{"compound": "ScSbO4", "space_group": "#14", "method": "DFT-r2SCAN", "vibrational free energy (50 K) [meV/atom]": 73, "vibrational free energy (100 K) [meV/atom]": 72, "vibrational free energy (200 K) [meV/atom]": 66, "vibrational free energy (298 K) [meV/atom]": 52, "vibrational free energy (600 K) [meV/atom]": -24, "vibrational free energy (1000 K) [meV/atom]": -180}
{"compound": "BaAu2GeS4", "space_group": "I222", "method": "r2SCAN and r2SCAN+rVV10", "largest Pockels coefficient [pm/V]": 5.68, "largest n3r [pm/V]": 81.1, "largest n3r over the permittivity along the field [pm/V]": 6.47}